{"formula": "Cr2TiW2N5", "sg": "P3m1", "case": "P3m1 order with 5% unlike pairs", "xc": "DFT-r2SCAN", "magnetization M [μ_B/atom]": 0.3}
{"formula": "Sr2MnGe2OS6", "sg": "P-421m", "case": "spins alternating (100) planes", "xc": "DFT-PBEsol", "magnetization M [μ_B/atom]": 0.0}
{"formula": "Ca3CoO", "sg": "Pm-3m", "case": "spins 120° spiral", "xc": "DFT-PBEsol", "magnetization M [μ_B/atom]": 0.0}
{"formula": "Ni5LiP", "sg": "P4/mmm", "case": "+1.5% uniaxial strain along [110]", "xc": "DFT (LDA)", "magnetization M [μ_B/atom]": 0.0}
{"formula": "Fe2Co3Ni4", "sg": "C2/m", "xc": "DFT-HSE06", "magnetization M [μ_B/atom]": 1.6}
{"formula": "Ce2Co2PbGeH2", "sg": "P4mm", "xc": "AM05", "magnetization M [μ_B/atom]": 0.1}
{"formula": "VCo7", "sg": "P-6m2", "xc": "PBEsol+SOC", "remark": "doubtful", "magnetization M [μ_B/atom]": 1.0}
{"formula": "Ba3V2O6", "sg": "I4/mmm", "xc": "DFT-r2SCAN", "magnetization M [μ_B/atom]": 0.3}
{"formula": "Co2PtNi", "sg": "Pmma", "xc": "DFT-r2SCAN", "magnetization M [μ_B/atom]": 1.2}
{"formula": "MgRhCo2C", "sg": "P4/mmm", "case": "+0.75% biaxial strain in the (001) plane", "xc": "DFT-r2SCAN", "magnetization M [μ_B/atom]": 0.4}
{"formula": "C10H24Cu2N4O8", "sg": "P-1", "case": "at 2 GPa", "xc": "LDA+U", "remark": "not the ground state", "magnetization M [μ_B/atom]": 0.0}
{"formula": "Fe3Pd5", "sg": "Cmmm", "case": "spins ferromagnetic", "xc": "LAK", "magnetization M [μ_B/atom]": 1.4}
{"formula": "Sc2Ni9Ga", "sg": "P4/mmm", "case": "+2.4% biaxial strain in the (001) plane", "xc": "DFT-PBEsol", "remark": "doubtful: the run may have ended in a false, metastable or unconverged electronic or spin state", "magnetization M [μ_B/atom]": 0.0}
{"formula": "MnAsS4", "sg": "C2/m", "case": "spins up-up-down", "xc": "OFR2", "magnetization M [μ_B/atom]": 0.1}
{"formula": "CoAg3Cu4", "sg": "P2/m", "xc": "DFT-r2SCAN", "magnetization M [μ_B/atom]": 0.2}
{"formula": "Co21Ga2B6", "sg": "Fm-3m", "case": "at 4 GPa", "xc": "DFT-PBEsol", "magnetization M [μ_B/atom]": 0.7}
{"formula": "ZnMnAsO", "sg": "P4/nmm", "case": "spins up-down-up-down", "xc": "DFT (LDA)", "magnetization M [μ_B/atom]": 0.0}
{"formula": "FeZn2", "sg": "Pnma", "xc": "DFT-PBEsol", "magnetization M [μ_B/atom]": 0.7}
{"formula": "Co2Ni3Pt5Cu6", "sg": "P1", "case": "P1 order with 62% unlike pairs", "xc": "DFT-PBEsol", "magnetization M [μ_B/atom]": 0.4}
{"formula": "Mn3Sn2", "sg": "Pnma", "case": "-1.5% biaxial strain in the (001) plane", "xc": "HSE12", "magnetization M [μ_B/atom]": 2.5}
{"formula": "Nb5CrMn4", "sg": "P4/mmm", "case": "-4.5% biaxial strain in the (001) plane", "xc": "DFT-HSE06", "remark": "doubtful: a missing or small moment may come from starting with too little spin, or none", "magnetization M [μ_B/atom]": 0.0}
{"formula": "CoNiCu", "sg": "P3m1", "xc": "rMGGAC", "remark": "doubtful: the run may have ended in a false, metastable or unconverged electronic or spin state", "magnetization M [μ_B/atom]": 0.9}
{"formula": "TiMn2In", "sg": "P4/mmm", "xc": "DFT-PBEsol", "remark": "doubtful", "magnetization M [μ_B/atom]": 0.8}
{"formula": "Co3Al2Se6", "sg": "R3", "case": "spins up-up-down", "xc": "WC", "magnetization M [μ_B/atom]": 0.2}
{"formula": "CaMnTeSO8", "sg": "P3m1", "xc": "DFT-PBEsol", "magnetization M [μ_B/atom]": 0.4}
{"formula": "HfFe4Cu", "sg": "F-43m", "xc": "DFT (LDA)", "magnetization M [μ_B/atom]": 0.8}
{"formula": "Fe3Pt", "sg": "P2/m", "xc": "PBEsol+SOC", "magnetization M [μ_B/atom]": 2.1, "experiment": "Fe3Pt (Cu3Au (L1_2) type, ordered, Pm-3m): saturation moment per atom 2.2 μB (extrapolated to 0 K, magnetization)"}
{"formula": "BaCr2O5", "sg": "Pmmn", "case": "+3% uniaxial strain along [001]", "xc": "DFT-PBEsol", "magnetization M [μ_B/atom]": 0.0}
{"formula": "MoCo3", "sg": "I4/mmm", "xc": "DFT (LDA)", "magnetization M [μ_B/atom]": 0.3}
{"formula": "Fe3N", "sg": "P6_322", "case": "spins parallel", "xc": "WC", "magnetization M [μ_B/atom]": 1.5, "experiment": "Fe3N (P6322): saturation moment per atom 1.51 μB (average per Fe atom)"}
{"formula": "Ta2CrMn3", "sg": "R-3m", "case": "spins 120° order", "xc": "DFT-PBEsol", "magnetization M [μ_B/atom]": 0.0}
{"formula": "Fe4IrCoGe2", "sg": "P-4m2", "xc": "HISS", "magnetization M [μ_B/atom]": 1.5}